DFT results

r2SCAN meta-GGA predicts that the (010) facet of Cd2InSbS2 (Imm2, no. 44) has an ionization potential of 4.96 eV.

r2SCAN meta-GGA gives MgAu2O4 (I41) a volume of 11.9 Å³ per atom.

strained cells' levels (r2SCAN, without spin-orbit coupling) predicts that MgSb (Pbca, no. 61) (temperature: 300, bands: hse06, carriers: electrons, doping: 19) has an electrons' deformation potential of 0.9 eV.

TASK predicts that Sn3GeO4 (R3, no. 146) has a calculated excess of the least direct gap over the band gap in TASK of 0.06 eV.

r2SCAN meta-GGA predicts that spinel Cd2SiO4 has a volume of 11.7 Å³ per atom.

r2SCAN+U gives CuFe4Au3O8 (R-3m, no. 166) (remark: the magnetic order is undecided) a net magnetic moment of 0.62 μB per atom.

Boltzmann equation in r2SCAN gives Li2CuTaSe4 (P-42m, no. 111) (temperature: 300) a mean lattice thermal conductivity at 300 K by the Boltzmann equation in r2SCAN of 4.00 W/(m K), a lattice thermal conductivity in r2SCAN at 300 K in the worst direction of 2.38 W/(m K), a ratio of the lattice thermal conductivity in r2SCAN at 300 K in the best direction to that in the worst of 3, a mean width of the phonons, as a share of their frequency, in r2SCAN at 300 K of 2.7 % and a share of the lattice thermal conductivity that is tunnelling between modes at 300 K by the Boltzmann equation in r2SCAN of 1.64 %.

r2SCAN, for the best-conducting or the mean polarisation predicts that Sr2CaLaIr (P4/mmm, no. 123) (remark: above a zero of ε1 at 1.70 eV that is too damped to count) has an energy of the lowest plasmon for the best-conducting or the mean polarisation of 9.55 eV.